YFeGa3 in Pm-3m was studied in r2SCAN, where its electrons per atom (filled shells, Ga 4p) equals 2.2 and its band centre from the Fermi level (filled shells, Ga 4p) equals -3.36 eV. Within r2SCAN, rhombohedral KIO3 in R3m is found to have an electrons per atom (filled shells, K 3p) of 6.0, a band centre from the valence band top (filled shells, K 3p) of -12.16 eV, an electrons per atom (filled shells, I 5p) of 2.2, a band centre from the valence band top (filled shells, I 5p) of -5.27 eV, an electrons per atom (filled shells, O 2p) of 5.0 and a band centre from the valence band top (filled shells, O 2p) of -2.50 eV.